| compound | symmetry | theory | calculated VBM–CBM gap [eV] |
|---|---|---|---|
| Ba2Y2O5 | C2/m | r2SCANh | 4.13 |